Relaxed structures from a DFT study of an In vacancy near the interface of Al2O3 on In-terminated InP(001)

They can include metastable forms and reference structures, such as a clean host or a free molecule. Learned potentials proposed many of the starting structures, and made any amorphous part.

A periodic cell (Al58H2In55O98P48, net moment 1 μB), relaxed in HSE06:
261
Lattice="11.8136 0 0 0 11.8136 0 0.3338 0.4991 31.6408" pbc="T T T"
In 6.413 5.717 0.012
In 0.503 0.13 0.075
O 7.885 10.83 0.104
In 8.972 3.078 0.16
In 2.739 3.332 0.248
In 11.484 6.321 0.172
In 6.081 0.025 0.45
In 8.922 9.229 0.918
In 2.925 9.092 0.978
P 4.525 4.738 1.581
P 7.429 1.767 1.716
P 10.298 4.65 1.703
P 1.549 1.702 1.824
P 1.366 7.411 1.849
P 7.325 7.471 1.777
P 10.65 10.767 1.875
P 4.553 10.616 2.04
In 8.983 0.3 3.228
In 11.833 3.19 3.198
In 5.917 3.26 3.169
In 3.075 6.075 3.237
In 8.859 6.083 3.272
In 0.059 9.102 3.336
In 2.988 0.317 3.395
In 5.984 8.973 3.38
P 1.568 4.607 4.693
P 10.384 7.564 4.731
P 7.518 10.549 4.692
P 4.561 1.756 4.755
P 10.395 1.76 4.767
P 7.408 4.621 4.76
P 4.447 7.565 4.808
P 1.575 10.542 4.811
In 6.024 0.201 6.191
In 11.87 0.233 6.221
In 3.032 3.174 6.23
In 0.106 6.108 6.183
In 8.945 9.069 6.218
In 8.913 3.185 6.258
In 5.976 6.104 6.26
In 3.028 9.079 6.303
P 1.566 1.686 7.696
P 7.473 1.66 7.717
P 4.507 4.623 7.726
P 10.45 4.646 7.689
P 1.548 7.566 7.725
P 7.475 7.595 7.705
P 10.414 10.541 7.695
P 4.548 10.562 7.711
In 3.048 0.219 9.182
In 8.953 0.188 9.203
In 5.992 3.137 9.189
In 0.099 3.161 9.185
In 3.043 6.095 9.206
In 8.998 6.134 9.169
In 5.997 9.059 9.197
In 11.872 9.056 9.181
P 7.538 4.611 10.599
P 1.533 10.556 10.623
P 4.513 1.684 10.684
P 10.461 1.66 10.661
P 1.57 4.621 10.689
P 4.536 7.557 10.663
P 10.458 7.569 10.706
P 7.487 10.514 10.679
In 6.012 0.197 12.136
In 9.003 3.162 12.116
In 6.088 6.064 12.092
In 2.961 9.025 12.059
In 3.043 3.162 12.187
In 0.16 6.114 12.215
In 8.949 9.031 12.175
In 11.907 11.999 12.181
P 4.471 10.468 13.478
P 7.521 1.689 13.561
P 4.596 4.638 13.577
P 10.464 4.617 13.647
P 7.522 7.505 13.648
P 1.583 1.656 13.687
P 1.636 7.594 13.701
P 10.424 10.504 13.651
In 6.036 3.14 15.041
In 3.683 6.566 15.048
In 5.745 8.833 14.972
In 3.061 11.859 15.035
In 11.794 8.933 15.148
In 8.872 11.963 15.076
In 11.899 3.156 15.159
In 9.03 6.067 15.195
P 2.039 4.668 16.25
P 4.749 1.363 16.408
P 7.162 10.56 16.395
P 10.399 1.604 16.626
P 7.478 4.542 16.607
P 1.444 10.544 16.612
P 10.552 7.405 16.771
In 8.765 8.987 17.483
In 3.13 2.77 17.58
In 6.105 6.413 17.832
P 2.751 9.215 17.87
In 8.822 2.953 18.131
In 0.269 0.434 18.184
In 1.536 5.802 18.338
O 1.596 8.082 18.373
In 6.086 12.055 18.394
O 7.167 8.047 18.535
O 1.472 2.066 18.728
O 7.736 1.365 19.128
O 2.824 10.141 19.148
O 4.336 3.336 19.159
H 9.591 3.916 19.334
O 8.548 10.162 19.319
O 4.309 0.691 19.729
O 3.232 6.008 19.685
O 5.634 10.258 19.825
O 0.708 4.64 19.893
Al 0.835 8.449 19.928
Al 7.075 9.232 19.853
Al 4.534 4.827 19.991
O 5.962 5.842 19.953
O 11.144 9.275 19.99
O 11.474 11.732 20.099
Al 1.09 2.921 20.213
Al 9.958 10.683 20.301
Al 4.009 10.865 20.296
Al 4.339 2.234 20.722
O 11.81 7.1 20.78
Al 7.891 1.438 20.933
O 11.375 2.48 20.978
O 2.238 8.378 21.026
O 6.198 2.225 21.108
O 2.533 2.921 21.229
Al 3.031 6.849 21.219
O 9.461 0.485 21.298
Al 0.388 5.527 21.378
O 7.091 8.223 21.365
Al 6.146 6.698 21.507
O 4.658 4.039 21.579
Al 10.77 8.438 21.613
O 8.474 3.077 21.689
O 9.416 9.677 21.697
Al 11.31 0.791 21.756
O 3.123 10.679 21.916
Al 10.202 3.271 22.096
Al 6.666 3.684 22.121
O 2.05 5.656 22.128
O 4.496 6.912 22.131
O 7.239 11.983 22.124
O 4.229 1.179 22.322
O 10.826 4.938 22.326
O 1.17 0.908 22.529
O 6.856 5.447 22.549
Al 3.004 4.07 22.587
O 9.721 7.428 22.637
O 0.265 9.139 22.635
Al 2.094 9.309 22.57
Al 8.307 8.623 22.712
Al 5.896 1.086 22.809
Al 8.885 11.507 22.98
Al 2.796 12.162 22.958
O 10.778 11.502 23.197
O 10.908 2.351 23.435
O 6.433 2.686 23.565
Al 10.144 6.04 23.626
O 1.534 3.74 23.746
O 2.799 8.102 23.713
Al 0.946 2.053 23.929
O 4.071 4.749 23.88
O 8.422 10.016 23.901
Al 3.738 6.561 24.003
O 7.507 7.729 24.049
Al 11.723 10.284 23.978
O 8.757 1.121 24.127
O 1.743 10.344 24.193
Al 7.122 6.037 24.254
O 8.841 5.219 24.441
O 2.722 1.237 24.515
O 6.079 0.446 24.577
O 11.626 6.372 24.559
Al 7.264 1.742 24.782
Al 1.095 5.118 24.853
O 5.239 6.866 24.859
Al 10.203 1.663 25.085
Al 2.331 8.963 25.199
Al 8.093 8.978 25.32
O 11.989 1.427 25.387
Al 4.966 4.523 25.382
O 6.697 4.769 25.412
O 2.523 5.983 25.363
O 10.935 9.593 25.388
O 6.29 9.589 25.615
O 9.38 7.616 25.756
Al 8.436 4.149 25.898
Al 11.287 7.788 25.861
Al 3.619 1.391 26.047
O 10.138 3.346 25.969
O 4.543 2.951 26.126
Al 5.346 8.179 26.064
Al 6.018 11.27 26.059
O 7.76 2.51 26.222
O 1.176 8.329 26.339
O 3.656 8.757 26.314
O 0.972 4.3 26.432
O 9.663 0.488 26.479
O 4.507 11.829 26.737
O 8.539 9.746 26.906
Al 10.21 10.545 26.878
Al 0.683 0.993 26.979
O 4.431 5.319 26.985
Al 2.554 5.096 27.131
Al 11.35 3.611 27.237
O 11.041 6.553 27.186
Al 9.274 6.663 27.237
O 6.522 7.458 27.234
O 11.999 11.193 27.227
O 2.326 1.439 27.292
O 8.587 5.07 27.436
O 6.875 12.11 27.41
Al 8.369 1.309 27.587
Al 2.543 8.104 27.711
Al 4.745 3.647 27.885
O 11.482 2.013 28.029
O 1.876 6.447 28.084
Al 5.508 6.328 28.244
O 3.005 3.797 28.344
Al 7.629 8.879 28.264
O 10.777 9.437 28.406
Al 12.04 6.152 28.549
O 4.118 7.565 28.481
Al 5.344 12.188 28.545
O 4.825 2.086 28.631
O 6.101 4.631 28.617
O 6.062 9.681 28.639
O 8.504 2.699 28.736
O 8.805 7.491 28.663
O 11.645 4.446 28.811
O 1.958 9.541 28.82
Al 0.367 10.386 28.759
Al 3.007 1.924 28.927
Al 7.828 4.27 28.908
O 9.179 12.155 29.035
O 3.647 11.948 29.324
Al 10.634 1.242 29.417
Al 5.128 8.546 29.551
Al 9.986 8.419 29.673
O 11.443 7.12 29.811
O 8.458 9.565 29.752
O 6.043 7.071 29.929
Al 2.985 10.502 29.949
O 11.764 11.726 29.893
Al 8.017 11.227 29.991
O 6.416 12.044 30.03
O 1.691 2.152 30.131
Al 0.541 3.508 30.175
O 8.069 4.831 30.621
O 10.869 2.514 30.711
O 4.117 9.356 30.687
H 4.229 3.085 30.826
O 1.261 4.741 31.202
O 10.358 8.463 31.422
O 2.09 10.834 31.414

A periodic cell (Al58H2In55O98P48, charge -1), relaxed in HSE06:
261
Lattice="11.8136 0 0 0 11.8136 0 0.3338 0.4991 31.6408" pbc="T T T"
In 6.398 5.724 -0.002
In 0.51 0.132 0.071
O 7.881 10.822 0.1
In 8.966 3.091 0.155
In 11.492 6.317 0.166
In 2.736 3.335 0.257
In 6.086 0.023 0.459
In 8.924 9.222 0.914
In 2.926 9.086 0.954
P 4.534 4.728 1.594
P 7.443 1.763 1.724
P 10.304 4.646 1.707
P 1.557 1.69 1.827
P 7.33 7.462 1.779
P 1.377 7.404 1.85
P 10.658 10.753 1.879
P 4.555 10.599 2.039
In 8.996 0.286 3.246
In 5.93 3.249 3.192
In 11.836 3.174 3.213
In 3.08 6.063 3.254
In 8.863 6.072 3.286
In 2.996 0.297 3.412
In 5.99 8.96 3.394
In 0.069 9.09 3.354
P 1.58 4.581 4.71
P 10.396 7.544 4.75
P 7.533 10.529 4.71
P 4.574 1.733 4.773
P 10.411 1.738 4.79
P 7.425 4.605 4.788
P 4.465 7.54 4.825
P 1.591 10.52 4.837
In 6.038 0.176 6.226
In 0.116 6.078 6.212
In 0.071 0.208 6.265
In 3.041 3.142 6.265
In 8.931 3.162 6.297
In 5.989 6.084 6.302
In 3.047 9.044 6.338
In 8.961 9.049 6.255
P 7.496 1.628 7.75
P 1.587 1.651 7.745
P 10.474 4.615 7.731
P 7.492 7.574 7.746
P 4.578 10.518 7.743
P 10.441 10.505 7.739
P 4.515 4.593 7.761
P 1.567 7.523 7.753
In 6.003 3.102 9.229
In 9.025 6.116 9.22
In 11.908 9.011 9.239
In 3.058 11.956 9.232
In 8.976 0.154 9.259
In 0.123 3.131 9.255
In 3.045 6.048 9.267
In 6.033 9.039 9.275
P 7.548 4.59 10.623
P 4.537 1.61 10.7
P 10.509 1.597 10.714
P 4.525 7.537 10.708
P 1.573 10.476 10.701
P 1.58 4.59 10.785
P 10.48 7.546 10.765
P 7.548 10.471 10.76
In 9.022 3.123 12.118
In 6.103 6.073 12.116
In 3.038 3.024 12.226
In 2.989 8.963 12.214
In 6.036 11.965 12.194
In 0.151 6.11 12.323
In 9.086 9.062 12.325
In 11.891 11.865 12.283
P 4.664 4.504 13.514
P 7.581 1.645 13.582
P 4.529 10.417 13.576
P 10.46 4.554 13.681
P 7.52 7.523 13.655
P 1.61 1.509 13.762
P 1.629 7.544 13.879
P 10.659 10.332 13.885
In 3.384 6.061 15.015
In 9.031 11.905 15.01
In 6.113 3.111 15.062
In 5.932 8.942 15.119
In 11.868 3.021 15.164
In 9.013 6.071 15.158
In 3.137 11.765 15.202
In 0.584 8.574 16.128
P 1.949 4.331 16.318
P 4.867 1.34 16.416
P 7.351 10.637 16.424
P 7.481 4.561 16.641
P 10.37 1.577 16.658
P 4.382 7.66 16.667
P 10.41 7.209 16.931
P 1.92 10.629 17.305
In 8.83 8.998 17.549
In 3.172 2.555 17.675
In 6.232 6.452 17.823
In 0.215 0.459 18.227
In 8.825 2.975 18.151
O 1.232 7.643 18.222
In 1.546 5.648 18.309
In 6.157 12.037 18.373
O 7.262 8.048 18.611
O 2.783 10.315 18.622
O 1.476 2.024 18.819
O 7.743 1.392 19.153
O 4.386 3.296 19.166
H 9.613 3.914 19.361
O 8.495 10.231 19.367
O 4.245 0.717 19.646
O 3.249 5.906 19.645
Al 0.721 8.257 19.732
O 5.547 10.257 19.711
O 0.7 4.599 19.937
O 5.97 5.844 19.902
O 11.101 9.226 19.932
Al 7.029 9.272 19.855
Al 4.567 4.791 19.976
Al 3.85 10.86 20.012
O 11.453 11.701 20.148
Al 1.088 2.901 20.271
Al 9.947 10.67 20.311
Al 4.332 2.187 20.722
O 11.74 7.069 20.84
O 2.183 8.351 20.825
Al 7.88 1.432 20.951
O 11.348 2.469 20.992
O 6.173 2.177 21.131
Al 3.014 6.84 21.103
O 2.561 2.915 21.248
O 9.444 0.501 21.327
Al 0.374 5.51 21.393
O 7.049 8.266 21.377
Al 6.138 6.713 21.46
O 4.697 4.033 21.578
Al 10.767 8.426 21.592
O 8.439 3.083 21.701
O 9.431 9.681 21.709
O 2.996 10.679 21.682
Al 11.285 0.788 21.762
Al 10.173 3.267 22.1
Al 6.616 3.683 22.116
O 2.06 5.674 22.105
O 4.471 6.917 22.05
O 7.231 11.965 22.141
O 4.208 1.096 22.311
O 10.809 4.924 22.343
Al 2.056 9.289 22.382
O 1.148 0.925 22.514
O 6.84 5.467 22.524
Al 3.011 4.087 22.565
O 9.695 7.438 22.636
O 0.257 9.146 22.608
Al 8.298 8.64 22.706
Al 5.872 1.063 22.803
Al 2.746 12.085 22.92
Al 8.876 11.522 22.99
O 10.769 11.525 23.219
O 10.896 2.369 23.446
O 6.391 2.69 23.565
Al 10.132 6.05 23.609
O 2.785 8.13 23.59
O 1.532 3.757 23.723
O 4.07 4.768 23.848
Al 0.959 2.062 23.915
Al 3.727 6.584 23.912
O 8.42 10.03 23.903
Al 11.746 10.303 23.935
O 8.744 1.141 24.135
O 7.5 7.749 24.056
O 1.796 10.407 24.072
Al 7.113 6.055 24.225
O 8.83 5.24 24.435
O 2.712 1.232 24.487
O 11.619 6.39 24.535
O 6.07 0.457 24.587
Al 7.246 1.763 24.773
Al 1.094 5.142 24.816
O 5.219 6.89 24.799
Al 10.204 1.686 25.072
Al 2.355 8.996 25.08
Al 4.957 4.545 25.348
O 2.521 6.016 25.311
Al 8.096 8.994 25.313
O 11.994 1.467 25.386
O 6.685 4.794 25.394
O 10.963 9.626 25.361
O 6.3 9.613 25.617
O 9.396 7.648 25.739
Al 11.302 7.815 25.819
Al 8.428 4.172 25.886
Al 3.614 1.402 26.013
O 10.13 3.369 25.97
Al 5.353 8.191 26.012
O 4.529 2.973 26.103
Al 6.019 11.289 26.065
O 7.746 2.535 26.216
O 1.204 8.371 26.246
O 3.665 8.796 26.22
O 0.974 4.336 26.406
O 9.669 0.514 26.478
O 4.509 11.858 26.743
Al 10.226 10.568 26.85
O 8.557 9.77 26.894
Al 0.688 1.023 26.969
O 4.427 5.347 26.95
Al 2.555 5.132 27.091
Al 11.358 3.638 27.218
O 11.059 6.597 27.167
Al 9.29 6.691 27.214
O 6.533 7.474 27.193
O 12.003 11.223 27.214
O 2.332 1.463 27.278
O 8.592 5.101 27.421
O 6.877 12.133 27.417
Al 8.372 1.336 27.577
Al 2.554 8.154 27.623
Al 4.74 3.675 27.854
O 11.492 2.044 28.025
O 1.887 6.498 28.033
Al 5.512 6.352 28.198
Al 7.654 8.904 28.249
O 3.002 3.834 28.317
O 4.134 7.618 28.401
O 10.798 9.454 28.391
Al 12.06 6.188 28.524
Al 5.347 12.232 28.543
O 4.825 2.126 28.625
O 6.103 4.656 28.579
O 8.819 7.511 28.648
O 6.096 9.694 28.645
O 8.506 2.728 28.723
Al 0.379 10.414 28.74
O 11.665 4.48 28.791
O 1.975 9.576 28.769
Al 3.008 1.958 28.91
Al 7.827 4.297 28.889
O 9.177 12.187 29.04
O 3.655 11.978 29.324
Al 10.638 1.268 29.407
Al 5.131 8.56 29.518
Al 10.005 8.436 29.66
O 8.486 9.588 29.738
O 11.468 7.139 29.801
O 6.012 7.069 29.909
Al 2.993 10.52 29.922
O 11.771 11.75 29.881
Al 8.018 11.242 29.984
O 6.418 12.068 30.033
O 1.697 2.179 30.119
Al 0.544 3.532 30.159
O 8.061 4.845 30.61
O 10.87 2.543 30.698
O 4.114 9.361 30.658
H 4.223 3.118 30.812
O 1.263 4.757 31.2
O 10.36 8.46 31.414
O 2.088 10.83 31.389

A periodic cell (Al58H2In55O98P48, charge -1), relaxed in HSE06:
261
Lattice="11.8136 0 0 0 11.8136 0 0.3338 0.4991 31.6408" pbc="T T T"
In 6.425 5.714 0.013
In 0.503 0.138 0.075
O 7.849 10.811 0.105
In 8.97 3.066 0.155
In 2.732 3.319 0.241
In 11.484 6.306 0.172
In 6.058 0.026 0.439
In 8.903 9.215 0.897
In 2.917 9.094 0.981
P 4.505 4.747 1.563
P 7.402 1.772 1.703
P 10.274 4.653 1.703
P 1.523 1.713 1.825
P 1.343 7.422 1.845
P 7.299 7.477 1.776
P 10.619 10.769 1.852
P 4.527 10.636 2.045
In 8.948 0.295 3.205
In 11.799 3.193 3.193
In 5.881 3.264 3.152
In 3.042 6.073 3.219
In 8.827 6.087 3.265
In 11.833 9.112 3.32
In 2.947 0.326 3.394
In 5.952 8.982 3.37
P 4.511 1.778 4.744
P 10.346 1.765 4.744
P 1.523 4.62 4.681
P 7.358 4.634 4.744
P 10.335 7.584 4.717
P 7.477 10.565 4.679
P 4.399 7.577 4.782
P 1.514 10.565 4.799
In 5.968 0.215 6.168
In 11.803 0.248 6.218
In 2.977 3.19 6.225
In 8.86 3.188 6.229
In 5.915 6.116 6.241
In 11.861 6.12 6.162
In 8.891 9.082 6.211
In 2.969 9.091 6.267
P 1.492 1.712 7.684
P 7.405 1.685 7.685
P 4.437 4.653 7.715
P 10.374 4.663 7.655
P 1.478 7.597 7.683
P 7.396 7.62 7.683
P 4.478 10.576 7.669
P 10.338 10.566 7.694
In 2.973 0.222 9.147
In 8.901 6.133 9.135
In 8.844 0.204 9.195
In 5.934 3.163 9.166
In 11.837 3.201 9.171
In 2.963 6.145 9.177
In 5.904 9.079 9.178
In 11.808 9.073 9.161
P 4.452 1.688 10.617
P 10.35 1.704 10.611
P 7.413 4.674 10.601
P 10.364 7.575 10.637
P 1.492 10.545 10.6
P 1.479 4.702 10.655
P 4.44 7.595 10.659
P 7.348 10.548 10.669
In 11.816 0.203 12.073
In 3.024 3.232 12.059
In 8.891 3.207 12.079
In 5.958 6.127 12.14
In 2.911 9.049 12.118
In 8.808 8.989 12.085
In 5.841 0.194 12.173
In 11.861 6.183 12.208
P 1.496 1.768 13.443
P 7.386 1.741 13.507
P 10.318 10.473 13.456
P 4.489 4.638 13.591
P 10.343 4.667 13.604
P 4.314 10.516 13.624
P 7.381 7.586 13.661
P 1.492 7.671 13.734
In 8.835 11.981 14.856
In 2.78 0.25 15.005
In 11.853 3.17 15
In 5.938 3.134 15.095
In 3.155 6.215 15.122
In 5.811 9.049 15.148
In 8.922 6.122 15.172
In 11.599 9.05 15.176
P 10.674 1.275 16.262
P 4.614 1.34 16.418
P 1.701 4.544 16.44
P 7.281 10.73 16.43
P 0.451 11.46 16.381
P 7.533 4.429 16.65
P 10.464 7.429 16.736
P 4.412 7.675 16.737
In 8.819 9.095 17.537
In 3.074 2.805 17.637
In 6.296 6.425 17.845
In 8.974 2.672 18.051
O 1.445 7.901 18.235
In 6.028 12.045 18.432
In 1.33 5.955 18.47
O 7.295 8.072 18.585
In 1.042 11.816 18.77
O 1.558 1.998 18.872
O 7.764 1.313 19.133
H 10.053 3.548 19.058
O 4.391 3.3 19.159
O 8.604 10.207 19.386
O 2.382 10.371 19.397
Al 1.29 8.874 19.626
O 3.236 5.913 19.696
O 4.282 0.654 19.755
O 5.572 10.216 19.788
O 5.98 5.849 19.908
Al 7.099 9.263 19.882
O 11.393 9.328 19.94
O 0.716 4.592 19.964
Al 4.558 4.803 19.987
Al 1.11 2.912 20.294
Al 10.099 10.642 20.341
Al 3.893 10.811 20.292
O 11.549 11.756 20.323
Al 4.356 2.209 20.744
O 11.914 7.046 20.825
Al 7.933 1.399 20.953
O 2.376 8.396 21.013
O 6.228 2.165 21.105
O 11.405 2.471 21.053
Al 3.043 6.818 21.175
O 2.587 2.918 21.274
O 9.488 0.472 21.379
Al 0.435 5.513 21.435
O 7.142 8.226 21.37
Al 6.18 6.703 21.483
Al 10.996 8.378 21.518
O 4.742 4.015 21.575
O 8.505 3.072 21.656
O 9.588 9.581 21.659
Al 11.325 0.82 21.909
O 3.208 10.667 22.015
Al 10.225 3.261 22.132
Al 6.669 3.667 22.094
O 4.525 6.88 22.111
O 2.121 5.643 22.189
O 7.261 11.952 22.153
O 4.249 1.192 22.365
O 10.887 4.891 22.399
O 6.907 5.437 22.51
O 1.222 0.9 22.612
Al 3.058 4.062 22.609
O 9.845 7.409 22.634
Al 2.165 9.281 22.568
Al 8.451 8.579 22.669
O 0.362 9.144 22.665
Al 5.922 1.073 22.813
Al 8.909 11.522 23.026
Al 2.845 12.132 23.033
O 10.794 11.504 23.32
O 10.932 2.297 23.456
O 6.474 2.682 23.553
Al 10.218 6.036 23.634
O 2.856 8.099 23.742
O 1.583 3.727 23.783
O 4.133 4.738 23.877
Al 3.78 6.55 23.946
O 8.485 9.985 23.863
Al 1.025 2.046 23.99
O 7.573 7.705 24.018
Al 11.782 10.259 23.996
O 8.762 1.125 24.173
Al 7.216 6.007 24.207
O 1.8 10.358 24.25
O 8.905 5.198 24.435
O 6.092 0.458 24.604
O 2.772 1.246 24.575
O 11.684 6.365 24.595
Al 7.268 1.763 24.803
Al 1.148 5.111 24.868
O 5.261 6.836 24.861
Al 10.242 1.633 25.098
Al 2.385 8.964 25.216
Al 8.139 8.96 25.285
O 12.032 1.466 25.441
Al 5.007 4.605 25.398
O 6.752 4.784 25.403
O 2.587 5.953 25.382
O 10.986 9.572 25.414
O 6.329 9.583 25.598
O 9.418 7.602 25.752
Al 8.475 4.146 25.9
Al 11.34 7.777 25.865
O 10.161 3.328 25.986
Al 5.383 8.167 26.039
Al 3.676 1.425 26.084
O 4.586 3.001 26.144
Al 6.054 11.263 26.069
O 7.771 2.521 26.252
O 3.708 8.755 26.341
O 1.231 8.319 26.359
O 9.701 0.48 26.505
O 1.005 4.306 26.458
O 4.55 11.843 26.769
O 8.57 9.734 26.888
Al 10.247 10.53 26.875
Al 0.732 0.998 27.015
O 4.475 5.353 27.024
Al 2.593 5.107 27.141
Al 11.382 3.602 27.24
O 11.075 6.563 27.202
Al 9.311 6.664 27.233
O 12.04 11.197 27.242
O 2.371 1.461 27.325
O 6.537 7.477 27.25
O 8.625 5.071 27.439
O 6.913 12.104 27.422
Al 8.397 1.313 27.595
Al 2.579 8.107 27.727
Al 4.788 3.67 27.895
O 11.518 2.016 28.062
O 1.911 6.448 28.106
Al 7.652 8.877 28.248
Al 5.531 6.351 28.269
O 3.05 3.819 28.372
O 10.804 9.443 28.419
O 4.136 7.578 28.532
Al 5.365 12.202 28.54
O 4.863 2.104 28.635
O 6.141 4.651 28.64
Al 12.072 6.152 28.556
O 8.829 7.49 28.658
O 6.1 9.7 28.657
O 8.549 2.706 28.756
O 11.654 4.45 28.82
O 1.989 9.553 28.838
Al 0.395 10.39 28.771
Al 7.866 4.279 28.907
Al 3.047 1.953 28.953
O 9.184 12.158 29.058
O 3.674 11.974 29.35
Al 10.639 1.244 29.424
Al 5.159 8.572 29.569
Al 10.004 8.416 29.67
O 8.483 9.564 29.748
O 11.474 7.127 29.815
O 6.079 7.097 29.945
O 11.775 11.731 29.902
Al 3.011 10.524 29.959
Al 8.01 11.219 29.983
O 6.422 12.059 30.028
O 1.715 2.17 30.149
Al 0.544 3.508 30.176
O 8.092 4.841 30.627
O 10.882 2.51 30.729
O 4.151 9.389 30.708
H 4.242 3.033 30.861
O 1.258 4.744 31.208
O 10.345 8.435 31.428
O 2.097 10.846 31.418
